DFT results

Within r2SCAN, γ-phosphorus(V) nitride (300 K) is found to have a median speed (heat carriers along the worst direction) of 3.6 km/s and a median lifetime (heat carriers along the worst direction) of 30 ps.
ordered Cu$_3$Ta$_{0.5}$Nb$_{0.5}$S$_4$ in P-4m2, tetragonal (600 K) was studied in r2SCAN, where its cubic forces at classical thermal displacements percent of harmonic equals 26, its four phonon percent of heat carrying phonons scattering equals 18 and its tunnelling percent of conductivity equals 8.
KSH in P21/m was studied in HSE06, where its electronic permittivity equals 2.66, its refractive index equals 1.63, its birefringence equals 0.059, its reflectance below the gap equals 0.058 and its electronic polarisability equals 5.91 Å³ per formula unit.
Ge2SbSe3 in P21/m was studied in r2SCAN+rVV10, where its states at Fermi level with spin-orbit coupling equals 0.22 per eV per atom.